When the (110) Zn2HgS3 surface in Cmc21 (thickness t = 7.6 Å) is calculated with r2SCAN, the surface energy per unit area is 0.4 J m⁻².
We ran PET-OMat-S (machine-learned potential) on the (110) GaZn2Ca3 surface in P4/mmm (thickness t = 5.1 Å) and found that its surface energy per unit area is 0.6 J m⁻².
We ran PBEsol on the (10-10) surface of CaIr2RhAl4 in R-3m (3.6 Å film) and found that its surface energy per unit area is 1.9 J m⁻².
When the (001) surface of LuNbO4 in C2/m (6.7 Å film) is calculated with MACE-MPA-0 (machine-learned potential), the surface energy per unit area is 1.0 J m⁻².
We ran vdW-DF-cx on the (010) Ir5Ta surface in Cmmm (thickness t = 5.8 Å) (remark: doubtful: it includes the strain energy of another functional's geometry) and found that its surface energy per unit area is 3.2 J m⁻².
We ran r2SCAN+D3(BJ) on the (100) In2ScY2 surface in P4/mbm (thickness t = 11.7 Å) and found that its surface energy per unit area is 1.6 J m⁻².
When the (010) Al5NiCo2Ru2 surface in Amm2 (thickness t = 8.1 Å) is calculated with HSE12s (remark: doubtful: it includes the strain energy of another functional's geometry), the surface energy per unit area is 1.9 J m⁻².
We ran BEEF-vdW on the (11-20) ZnKP surface in P63/mmc (thickness t = 8.1 Å) (remark: doubtful: it includes the strain energy of another functional's geometry) and found that its surface energy per unit area is 0.5 J m⁻².
We ran r2SCAN on the (001) Ca2GeS4 surface in Fddd (thickness t = 3.8 Å) and found that its surface energy per unit area is 0.5 J m⁻².
When the (001) Fe4HfGe6 surface in I-42m (thickness t = 8.6 Å) is calculated with HISS (remark: doubtful: it includes the strain energy of another functional's geometry), the surface energy per unit area is 1.9 J m⁻².
When the (11-20) Pb3Mg2S4Se surface in R-3m (thickness t = 8.0 Å) is calculated with PBEsol (remark: doubtful: the cells may differ in a second way, such as a distortion that only some of them made, so their differences needn't come from the stated change), the surface energy per unit area is 0.4 J m⁻².
When the (010) Zn2ZrSc surface in Cmcm (thickness t = 4.7 Å) is calculated with r2SCAN, the surface energy per unit area is 1.5 J m⁻².